Calculated properties

ordered Sn₀.₅Ge₀.₅Se₂ (P1, #1); r2SCAN meta-GGA (remark: doubtful: it includes the strain energy of another functional's geometry); energy of mixing ΔE_mix (reference states: GeSe₂ and SnSe₂, both in space group Fdd2): 7.511 meV per atom
SnGe₅Se₁₂ (C2, #5); r2SCAN meta-GGA (remark: doubtful: it includes the strain energy of another functional's geometry); energy of mixing ΔE_mix (reference states: GeSe₂ and SnSe₂, both in space group Fdd2): -1.839 meV per atom